First-principles data

When tetragonal Hg₈AlSbSi₂Te₁₆ in P4̄ is calculated with r2SCAN+rVV10, the volume per atom is 32.8 Å3/atom.

We ran DFT (r2SCAN) on rhombohedral Ba₄HfO₆ in R3̄c and found that its volume per atom is 18.3 Å3/atom.

When rhombohedral LuAlTeS₂ in R3̄m is calculated with HSE06+D3, the calculated direct band gap is 3.11 eV and the density is 5.12 g/cm^3.

We ran r2SCAN+U on orthorhombic CoGeTeO₆ in Cmm2 and found that its heat of formation is -1.45 eV atom⁻¹.